Computed values

Q: What does r²SCAN+rVV10 give for antipolar Pbca-Hf0.5Zr0.5O2 with 6.25% of the host cations replaced by aluminum and 1.56% of the oxygen sites left vacant to compensate (0 GPa, Hf15Zr15Al2O63 quasirandom supercell, single configuration)?
A: The volume per cation site is 32.94 Å³.

Task: estimate the PBEsol (partly with r²SCAN force constants) + T-matrix and Boltzmann transport result for O on As's site in zinc-blende GaAs (F-43m) (charge +1, no free-carrier scattering, 1e20 defects/cm³, 300 K, relaxation-time approximation) (remark: the same calculation in r2SCAN missed its lab check on dopants that give free carriers; the defect's scattering is probably a little low).
Answer: frequency up to which the spectral thermal conductivity integrates to 50% of κ_lat 1.3 THz and phonon MFP Λ at κ_cum/κ_L = 50% 92 nm

Q: What does HSE06-D3(BJ) on r²SCAN+rVV10 geometries give for one H2 molecule on free-standing graphene with a divacancy (remark: r2SCAN+rVV10 missed its lab check on the few such cases measured; the molecule can also react with the sheet; partly strain, at r2SCAN+rVV10's lattice constant)?
A: The energy of the penetration transition state with respect to the free gas is 4.18 eV and the through-plane migration barrier (physisorbed state → TS) is 4.24 eV.

Task: estimate the r²SCAN+rVV10//rev-vdW-DF2 result for the transfer of one acetylacetonate ligand from adsorbed Ru(acac)3 to the Ru(0001) surface to leave adsorbed Ru(acac)2 (acac: acetylacetonate) (remark: this method puts whole depositions too far uphill; an adsorbed state has a lower form, perhaps behind a barrier).
Answer: energy change of the surface reaction, each species adsorbed on its own -2.05 eV

Q: What does PBEsol ΔSCF on r²SCAN+rVV10 geometries give for a C atom (in C7H10HfN; bonded to 3 H and N) of the adsorbed product of the step O-Hf(C5H5)(NMe2)2* → O-Hf(C5H5)(NMeCH2)* + HNMe2 (earlier: HfCp(NMe2)3 binds at O-H and loses NMe2 as HNMe2) on low-cristobalite SiO2 (101) facet terminated by single silanols at 4.9/nm² (coverage = 0.61/nm2) (remark: its lab check passed, but had no case like this; the product may have lower forms)?
A: The C 1s binding energy (referenced to the vacuum level of the adsorbate-free surface, calibrated to one measured line) is 290.38 eV.

Task: estimate the ωB97M-V//ωB97X-D3(BJ) result for SiF2⁺ formation via neutral loss of NH2 from SiF2(NH2)⁺ in the gas phase (remark: not checked against measurements).
Answer: dissociation energy D_0 5.73 eV

Q: What does rev-vdW-DF2 give for atomic C adsorbed on Mo(110) precovered with 12.5 CO per nm² (1.12 nm² cell)?
A: The sum of net atomic Bader charges over the adsorbate is -1.29 e, the work function shift upon adsorption is 0.23 eV and the upper end of the adsorbate's harmonic vibrational spectrum is 869 1/cm.

Task: estimate the ωB97M-V/SMD//B3LYP-D4 result for Si-Si bond cleavage in SiH(SiH3)2-SiH3 (a cluster model of silicon) by OH⁻ in aqueous solution (3 additional explicit H₂O, etchant at 1 mol L⁻¹, associative reaction path) (remark: this method missed its lab check).
Answer: G(product complex) − G(separated reactants) at 25 °C -62.5 kJ/mol

Task: estimate the ωB97M-V without VV10//ωB97X-D3(BJ) result for gaseous SnEt2Cl (name: chlorodiethyltin) (remark: not checked against measurements).
Answer: α_iso (static, electronic) 16.5 Å³

Task: estimate the r²SCAN result for a nearest-neighbor v_O–v_O pair in cuprous oxide (Pn-3m, #224) (charge state 0) (remark: such values missed their lab check).
Answer: O 1s binding-energy shift from the defect-free crystal in the initial-state approximation (average of 6 atoms 3.3 Å from the defect center) -0.14 eV and O 1s binding-energy shift from the defect-free crystal in the initial-state approximation (average of 2 atoms 5.3 Å from the defect center) -0.20 eV

Q: What does r²SCAN+rVV10 give for a Si DB (SiO2≡Si•) near the SiO2/strained Si0.75Ge0.25(110) interface (Si0.75Ge0.25 lattice-matched to Si) (1.4 Å into the amorphous SiO2 from interface 1, total charge 0, reaction: Si• + H2O → Si-OH + H) (remark: one path at one site in one model; the released atom ends up bonded, not free; an end point may not be fully relaxed; the path dips below its start; not checked against measurements)?
A: The energy of the final state relative to the initial state is -0.65 eV.

Task: estimate the B2GP-PLYP-D3(BJ)//ωB97X-D3(BJ) result for the gas-phase dissociative ionization e⁻ + Sn(OtBu)3 → Sn(OtBu)2⁺ + OtBu + 2 e⁻ (remark: not checked against measurements).
Answer: thermochemical reaction threshold ΔE(0 K) 9.98 eV